{"formula": "monoclinic P4Si2Sr3", "sg": "C2/c, no. 15", "xc": "HSE06+SOC", "900 K intrinsic carrier concentration [per cm³]": 8.5e+15}
{"formula": "monoclinic OSb2Te2", "sg": "C2/m, no. 12", "xc": "HSE06+SOC", "300 K intrinsic carrier concentration [per cm³]": 4.5e+16, "600 K intrinsic carrier concentration [per cm³]": 4.1e+18, "900 K intrinsic carrier concentration [per cm³]": 2.2e+19}